We ran DFT-r2SCAN on an O atom (bonded to 1 In and 2 Zn; 2.50 Å from the defect) at interstitial H (charge -1; as H on metal; nearest metals Zn at 1.7 Å, Zn at 1.8 Å, Zn at 2.9 Å, In at 3.0 Å and Ga at 3.6 Å) in low-density a-InGaZnO4 model with ρ = 5.24 g·cm⁻³ (remark: such values missed their lab check; a learned potential made the glass; usually not the lowest form at this charge; includes a lasting rearrangement of the glass) and found that its C_Q(¹⁷O) is 4.95 MHz and its quadrupolar asymmetry parameter ηQ is 0.78.